First-principles data

Crystal, Case, Functional, Remark, "Change in ionisation energy from the bare film (from the bulk band edge, mean of both faces) [eV]"
a free-standing (112) film of 8 cation layers cut from tetragonal (P42/nmc) HfO2, "indexed on a 3.6 × 3.6 × 5.2 Å cell, with 2 H2O taken up on each face per 36 Å² cell", one-shot HSE06 on r2SCAN+rVV10 orbitals and geometries, not checked against measurements; the bare film is only metastable; it may have no barrier to the lower form; sensitive to the arrangement of H; only metastable, 0.69